DFT results

crystal  symmetry  case  theory  result
Ag2 S4 Si1 Sr1  I222, orthorhombic  Cd-for-Ag substitution  r2SCAN with HSE06 band edges  number of unpaired electrons in the +1 charge state 0.00; number of unpaired electrons in the 0 charge state 1; number of unpaired electrons in the -1 charge state 0.00
Ge1 O4 Ti1 (100) surface  I-4m2, tetragonal  terminated by Ge1 O4 Ti1 over Ge1 O4 Ti1  r2SCAN  surface relaxation Δz of the outer Ge atoms (relative to the slab center, outward positive) -0.10 Å; surface relaxation Δz of the outer Ti atoms (relative to the slab center, outward positive) -0.18 Å
Br2 O1 Pa1  R3m, rhombohedral  -  r2SCAN+rVV10  theoretical band gap of the insulating spin channel 3.03 eV
Ce1 Cu2 Ge2 (001) surface  I4/mmm, tetragonal  terminated by a half layer of Ce over Ge  r2SCAN  isotropic surface stress f (tensile positive) 0.3 N/m
hexagonal PuH3  P63/mmc  (0001) surface, ending in H over PuH, from the bulk band edges  HSE06  EA 4.1 eV
C2 Co1 Nd1 (001) surface  Cc, monoclinic  terminated by a half layer of Nd over Co  r2SCAN  work function φ 2.7 eV
Cu1 Ge6 Ho2 (011) surface  Amm2, orthorhombic  terminated by a half layer of Ge over Ho, Ge and Ge  r2SCAN  work function φ 3.8 eV
O1 Sn2 Ti6 (0001) surface  P-3m1, trigonal  terminated by a half layer of O over Sn  r2SCAN  surface relaxation Δz of the outer O atoms (relative to the slab center, outward positive) -0.33 Å
2H-SiC  P63mc  C vacancy  r2SCAN with HSE06 band edges  spectral width of the emission at T = 300 K (h⁺ capture, initial q = +1) 0.45 eV
Al1 O9 V3  C2/c, monoclinic  O interstitial  r2SCAN with HSE06 band edges  number of unpaired electrons in the +2 charge state 0.00; number of unpaired electrons in the +1 charge state 1; number of unpaired electrons in the 0 charge state 0.00; number of unpaired electrons in the -2 charge state 0.00
hexagonal BaAl₂O₄ (10-10) surface  P6₃, hexagonal  terminated by Ba₄O₄ over O, from the bulk band edges  r2SCAN  ionization energy 5.1 eV
ordered LiTa₀.₇₅Nb₀.₂₅O₃  R3, rhombohedral  Nb on the Ta site, site at 0 0 0.39, multiplicity 3, Wyckoff letter a  HSE06  acceptor ionization energy (0/-) 4.64 eV; charge-state transition level (0/-) under the CBM 0.54 eV